Computed values

Calculations on an O atom (bonded to 3 In and 1 Ga; 3.34 Å from the defect) at an O vacancy holding one H (charge +1; as H on metal; the missing O was bonded to 2 In and 1 Ga; nearest metals Ga at 1.9 Å, In at 2.3 Å, In at 2.6 Å, Zn at 2.8 Å and In at 3.1 Å) in amorphous InGaZnO4 generated with a cooling rate of 270 K/ps with r2SCAN (remark: not checked against measurements; a learned potential made the glass; without the cell's charged background, about 0.2 eV higher per unit of positive charge; with the core hole its sign may differ) yield an initial-state O 1s core-level shift (CLS) from the mean O binding energy in the defect-free film of 0.81 eV and a change in the atom's initial-state O 1s binding energy on introducing the defect of 0.29 eV.